DFT results

Fe₂O₃ (C2/c) by r2SCAN+U => D_calc 4.79 g/cc, energy above the lowest-energy combination of other phases 46 meV/atom [experimental value: Fe2O3 (R-3c): density 5.1 g/cm³ (293 K)]
ordered In₀.₈Ga₀.₂N (I4̄) by r2SCAN+rVV10 => D_calc 6.84 g/cc, energy above the lowest-energy combination of other phases 27 meV/atom, E_coh 4.00 eV per atom
ScGaO3 (C2/m) by r²SCAN => D_calc 4.59 g/cc, energy above the lowest-energy combination of other phases 0 meV/atom, E_coh 6.05 eV per atom
Cu₂Te₄TiZn (P4̄2m) by r²SCAN => D_calc 5.71 g/cc, energy above the lowest-energy combination of other phases -6 meV/atom, E_coh 3.39 eV per atom